Task: estimate the PET-OMat-S+D3(BJ) (machine-learned potential) result for Sn2SiGeSe8 (P-1).
Answer: formation enthalpy -0.29 eV/atom